{"compound": "monoclinic ZnAl₂SnO₆", "space_group": "Cm, no. 8", "system": "spin-restricted", "method": "r2SCAN+rVV10", "crystallographic density D_x [g/cm³]": 5.44, "cohesive energy [eV per atom]": 5.55}
{"compound": "NiInGe", "space_group": "Pbcm", "method": "DFT-r2SCAN", "crystallographic density D_x [g/cm³]": 7.94, "formation energy ΔE_cp relative to the most competing phases [meV atom⁻¹]": 102, "cohesive energy [eV per atom]": 3.73, "total DOS at the Fermi energy [per eV per atom]": 0.31}